Computed values

Zr$_3$Co$_2$Au (P4/mmm) by r2SCAN => ΔH$_f$ -0.37 eV/atom